Computed values

Formula, Space group, System, Theory, Remark, Result
"wurtzite AlN with Sc on 50% of the cation sites, with the dopants confined to every second basal plane", -, "stress-free, Al24Sc24N48 cell, single domain", DFT-PBEsol, -, "piezoelectric constant e31 -0.61 C/m²; piezoelectric constant e15 -0.30 C/m²; piezoelectric constant e31,f of a clamped film -2.34 C/m²"
Lu5Sn3, P6_3/mcm, -, DFT (r2SCAN), -, lattice constant a 8.716 Å; lattice constant c 6.359 Å
4H-SiC, P63mc, "interstitial B, 4H polytype, charge +2, spin 1/2, about C3v symmetry, nucleus: C with 1 B at 1.67 Å and 4 Si at 1.94 to 2.02 Å, 1.67 Å from the atom with the most spin, mean of 3 alike", r2SCAN on HSE06 geometries, in a test radical the isotropic part was over 25% off the all-electron value, isotropic ¹³C hyperfine coupling a 8.46 MHz; axial ¹³C hyperfine coupling b (A∥ = a + 2b) 4.38 MHz
amorphous ternary oxide containing indium and gallium in a mole ratio of 1 to 2, -, "O atom (bonded to 2 In and 1 Ga; 2.38 Å from the defect) at interstitial H (charge -1; as H on metal; nearest metals In at 1.8 Å, In at 2.0 Å, Ga at 2.8 Å, In at 3.0 Å and In at 3.6 Å)", DFT (r2SCAN), such values missed their lab check; a learned potential made the glass; usually not the lowest form at this charge; includes a lasting rearrangement of the glass, quadrupole coupling C_Q of ¹⁷O 6.65 MHz; field-gradient asymmetry η 0.20
one excess Zn atom in amorphous Si-rich silicon nitride (SiN) hydrogenated to 13 at.% H, -, "q = 0, mean over supercells", HSE06 on r2SCAN geometries, not checked against measurements; the glass is a bond-switching model, barrier to migrate 10 Å from its lowest site 2.26 eV
splitting of BHN(CH3)2* into co-products N(CH3)2* and BH* on the (321) face of molybdenum, -, -, optB88-vdW//rev-vdW-DF2, the same calculation in rev-vdW-DF2 missed its lab check, activation barrier from the adsorbed reactant 0.86 eV
oxygen atom at a regular site near the amorphous Al2O3/amorphous InGa3Zn2O8 interface, -, "1.2 Å into the amorphous Al2O3 from interface 2, total charge +1, reaction: O-H → H on another O, sought towards the channel's middle", r2SCAN + harmonic transition-state theory, one path at one site in one model; the products have a lower arrangement; only H's modes are counted; no tunnelling; not checked against measurements, "kinetic isotope effect on the reverse rate, hydrogen over deuterium (at 125 °C) 3.3; kinetic isotope effect on the reverse rate, hydrogen over deuterium (at 400 °C) 2.3"
an isolated pair of neutral B and Ne atoms, -, "lowest electronic state found, relative to the separate atoms", scalar-relativistic MP2, not checked against measurements, interaction energy (0.05 Å apart) 10371.7 eV; interaction energy (0.07 Å apart) 6650.6 eV; interaction energy (0.1 Å apart) 3994.2 eV; interaction energy (0.125 Å apart) 2816.4 eV; interaction energy (0.15 Å apart) 2070.6 eV; interaction energy (0.2 Å apart) 1223.2 eV
gas-phase ion-pair formation e⁻ + AlH(OMe) → AlH⁺ + OCH3⁻ + e⁻, -, -, ωB97M-V//ωB97X-D3(BJ), not checked against measurements, thermochemical threshold energy at 0 K 9.97 eV
amorphous oxide with a metal composition of In:Ga:Zn = 1:1:2, -, "O atom (neighbours Zn at 1.88 Å (which has 3 O), Zn at 2.09 Å (4 O), In at 2.13 Å (5 O), In at 2.26 Å (6 O); 2.23 Å from the defect) at an O vacancy (charge +2; the missing O was bonded to 1 Ga and 2 Zn; nearest metals Zn at 1.9 Å, Zn at 2.1 Å, Ga at 2.6 Å, Ga at 3.1 Å and Zn at 3.2 Å), broadened by 1 eV, energy scale aligned to the experimental peak of ZnO", LAK with a full core hole on r2SCAN geometries, not checked against measurements; a learned potential made the glass, peak cross-section of the O K-edge absorption (1st of 3 peaks) 0.99 Mb; peak cross-section of the O K-edge absorption (2nd of 3 peaks) 0.52 Mb; peak cross-section of the O K-edge absorption (3rd of 3 peaks) 0.79 Mb
co-substituted antipolar Pbca-HfO2 with Ta at a cation fraction of 6.25% and N at an anion fraction of 3.12%, -, "0 GPa, Hf30Ta2O62N2 quasirandom supercell, single configuration", r2SCAN+rVV10, not checked against measurements, energy relative to the polar Pca21 phase -18.4 meV per formula unit
"clean, flat (110) facet of CuAl2-structured Ta2Si with Ta termination", -, "surface termination: first layer 0.75 Å above second layer ((Si)), primitive in-plane cell", PBEsol + Boltzmann transport, the same calculation in r2SCAN missed its lab check on pure metals; a lower electronic state was found but not used, "diffuseness 1 - p of electron scattering (share of drift momentum lost, 0 if specular) 0.225; added resistivity times thickness per surface of a thick film (averaged over current directions) 6.43 μΩ cm nm; added resistivity times thickness per surface of a thick film (current along [001]) 4.77 μΩ cm nm; added resistivity times thickness per surface of a thick film (current along [1-10]) 8.09 μΩ cm nm; diffuseness 1 - p of electron scattering (share of drift momentum lost, 0 if specular) (before relaxation) 0.284; added resistivity times thickness per surface of a thick film (if it were fully diffuse) 28.51 μΩ cm nm"
gas-phase reaction Zn(allyl)2 → Zn(allyl) + allyl, -, -, a collision-limit estimate on PBE0-D3(BJ), not checked against measurements, log10 of an upper bound on the high-pressure rate constant in s⁻¹ (200 °C) -4.3; log10 of an upper bound on the high-pressure rate constant in s⁻¹ (300 °C) -0.2; log10 of an upper bound on the high-pressure rate constant in s⁻¹ (400 °C) 2.8
gaseous Ti(OiPr)⁻, -, "triplet, anion of: isopropoxotitanium", ωB97X-D3(BJ), -, Ti-O distance 1.903 Å
gaseous MoCl5(OH)⁻, -, "doublet, anion of: pentachloro(hydroxo)molybdenum", ωB97X-D3(BJ), -, largest Cl-Mo-O angle 161 degrees
substitutional Ni (Si site) at the (101) twin boundary of NiSi in the MnP structure, -, solute coverage of 0.99 nm⁻², LAK + Landauer transport, the same calculation in r2SCAN missed its lab check on pure metals' clean boundaries; a lower structure may exist; may not be converged, specific resistance added to the clean boundary's 0.7 fΩ m²; specific resistance 2.45 fΩ m²; mean electron reflection probability 60.2 %; Landauer conductance per area 0.2459 ×10¹⁵ S/m²
amorphous InGaZnO4 generated with a cooling rate of 270 K/ps, -, "Zn atom (bonded to 4 O; to 5 O without the defect; 3.60 Å from the defect) at an O vacancy (charge +2; the missing O was bonded to 1 Ga and 2 Zn; nearest metals Zn at 2.2 Å, Zn at 2.4 Å, Ga at 2.5 Å, Ga at 2.7 Å and Ga at 2.7 Å)", LAK on r2SCAN geometries, such values missed their lab check; a learned potential made the glass; includes a lasting rearrangement of the glass, quadrupole coupling C_Q of ⁶⁷Zn -15.6 MHz
bare Pt(111) versus amorphous SiO2 with 4.1 OH per nm², -, "initial uptake of tricarbonyl(trimethylenemethane)ruthenium with no inhibitor, precursor at 10 Pa", transition-state theory on r2SCAN+rVV10 (no better than guessing on published processes), "this method missed its lab check on sticking probabilities; first steps on ideal surfaces, not a film's selectivity; one patch of a glass that a learned potential made; the limits are for a further step that takes 1 s or no time; the reference surface relaxed to a lower form; the slab has a lower form; this approach missed its lab check on selectivity; uptake on Pt(111) may be too high", lower limit of log10 of the uptake rate on Pt(111) over that on SiO2 (250 °C) 7.3; lower limit of log10 of the uptake rate on Pt(111) over that on SiO2 (350 °C) 7.0; upper limit of log10 of the uptake rate on Pt(111) over that on SiO2 (250 °C) 8.8; upper limit of log10 of the uptake rate on Pt(111) over that on SiO2 (350 °C) 10.3
O at the (11-22)[1-100] symmetric tilt grain boundary in hcp Ru, -, "substituting for Ru 0.8 Å from the boundary plane, one solute atom per 0.95 nm²", DFT (r2SCAN), this method missed its lab check, segregation energy from an interstitial site in bulk Ru (negative if bound) -0.20 eV
8-formula-unit anatase TiO2 cell containing 2 Al_Ti and 2 Cl_O, -, "lowest-energy configuration found, relaxed to zero stress, space group P-1, parent anatase axes with a ≤ b, single domain at 0 K and constant strain", r2SCAN+rVV10 with its own Born charges and ε∞, this method missed its lab check, static permittivity along a 19.8; static permittivity along b 22.2; static permittivity along c 9.61
the gas-phase reaction NbFCl4 → NbCl4 + F, -, -, a collision-limit estimate on ωB97M(2)//PBE0-D3(BJ), not checked against measurements, log10 of an upper bound on the high-pressure rate constant in s⁻¹ (200 °C) -31.1; log10 of an upper bound on the high-pressure rate constant in s⁻¹ (300 °C) -22.7; log10 of an upper bound on the high-pressure rate constant in s⁻¹ (400 °C) -16.7
one Pb atom on free-standing monolayer 1H-MoS2 with a vacancy of one Mo and all its six S neighbours, -, -, r2SCAN+rVV10, "not checked against measurements; the empty opening is metastable; the atom falls into the opening, which then holds it; leaving the opening costs more", barrier to pass through the sheet from where it lands 0.00 eV
the second transition state in the aqueous cleavage of the Si-O bond of Si(OH)F2-OSiH3 (a cluster model of SiO2) by NH2OH (by its O), -, "3 further explicit waters, etchant at 1 mol/L, associative path; at this point: Si-O forms", B3LYP-D4/C-PCM, -, Si-O distance (bond to the leaving group) 1.680 Å; magnitude of the imaginary frequency 81 cm-1; Si-O distance (forming bond) 2.524 Å; angle between the forming bond and the bond to the leaving group 78 degrees
amorphous Ga-Zn oxide (Ga:Zn = 1:5), -, "O atom (bonded to 4 Zn; 2.79 Å from the defect) at an O vacancy holding one H (charge -1; as H on metal; the missing O was bonded to 1 Ga and 3 Zn; nearest metals Zn at 1.4 Å, Zn at 1.9 Å, Zn at 2.0 Å, Ga at 2.3 Å and Zn at 3.3 Å)", DFT (r2SCAN), "not checked against measurements; a learned potential made the glass; it may ionize in a larger cell; metals trap two of the electrons, and in HSE06 such forms are almost never as stable as charge +1; without the cell's charged background, about 0.2 eV higher per unit of positive charge; with the core hole its sign may differ", initial-state O 1s binding-energy shift (relative to its element's mean in the defect-free film) 0.28 eV; initial-state O 1s binding-energy shift (relative to the same atom without the defect) -0.04 eV
AlNi, Pm-3m, "diffusion of interstitial P, P_PH3 = P_H2 = 1 bar, hypothetical dilute solution with compound formation suppressed", RPBE + harmonic transition-state theory on rescaled r2SCAN geometries and vibrations, not checked against measurements, log10 of the permeability in atoms/(m s) (100 °C) -30.8; log10 of the permeability in atoms/(m s) (400 °C) -6.7; log10 of the permeability in atoms/(m s) (800 °C) 4.5
gas-phase reaction SnCl3(hfac) → SnCl3 + hfac, -, hfac: hexafluoroacetylacetonato, ωB97M(2)//PBE0-D3(BJ), not checked against measurements, bond dissociation enthalpy at 298 K 305.7 kJ/mol
amorphous oxide with a metal composition of In:Ga:Zn = 2:1:3, -, "O atom (bonded to 3 In and 2 Zn; 2.63 Å from the defect) at interstitial H (charge -1; as H on metal; nearest metals Zn at 1.6 Å, Zn at 1.7 Å, In at 2.9 Å, In at 3.1 Å and Zn at 3.3 Å)", LAK on r2SCAN geometries, such values missed their lab check; a learned potential made the glass; usually not the lowest form at this charge, quadrupole coupling C_Q of ¹⁷O -0.87 MHz
amorphous In-Ga-Zn oxide (In:Ga:Zn = 3:1:2), -, "O atom (bonded to 2 In, 1 Ga and 1 Zn; 3.11 Å from the defect) at interstitial H (charge +1; as a hydroxyl; nearest metals Zn at 2.3 Å, Zn at 2.4 Å, In at 2.6 Å, In at 2.6 Å and In at 2.8 Å)", DFT (r2SCAN), "not checked against measurements; a learned potential made the glass; without the cell's charged background, about 0.2 eV higher per unit of positive charge; with the core hole its sign may differ", initial-state O 1s binding-energy shift (relative to its element's mean in the defect-free film) 0.11 eV; initial-state O 1s binding-energy shift (relative to the same atom without the defect) -0.20 eV
TaN, P-6m2, "free-standing 0.72 nm thick (0001) film, 5 atomic layers, both faces Ta-terminated, with 6.7 Cl atoms/nm² adsorbed in an ordered layer on the top face", PBEsol on rescaled r2SCAN geometries, this method missed its lab check on elements' work functions, work function (mean of the top and bottom faces) 4.64 eV
interstitial Cl in amorphous In-Ga-O with an In/Ga atomic ratio of 1/5, -, "vs. ½Cl2, Fermi level set to the CB edge, relaxed site structure for q = -1: twofold-coordinated chloride, r(Cl–In) = 2.54 Å and r(Cl–Ga) = 2.66 Å", HISS, a learned potential made the glass; not checked against measurements; one site in one model, formation energy (charge -1) -1.21 eV
Mn single atom on defective free-standing graphene with one C vacancy, -, transition state for permeation through the layer, r2SCAN+rVV10, -, distance from the sheet's mid-plane 0.02 Å; Bader charge of Mn 1.13 e; Hirshfeld moment of Mn 2.85 μB; net spin moment 3 μB; shortest Mn-C distance 1.73 Å; deformation energy of the sheet 1.91 eV
β-Si3N4(0001) with 6.0 OH and 6.0 NH per nm², -, "ethanol adsorbed, 1.50 nm² cell", transition-state theory on rev-vdW-DF2//r2SCAN+rVV10, not checked against measurements; the slab has a lower form, Arrhenius activation energy of molecular desorption (250 °C) 0.62 eV; log10 of the rate constant of molecular desorption in s⁻¹ (150 °C) 9.3; log10 of the rate constant of molecular desorption in s⁻¹ (250 °C) 10.7; log10 of the rate constant of molecular desorption in s⁻¹ (350 °C) 11.7; log10 of the rate constant of molecular desorption in s⁻¹ (450 °C) 12.3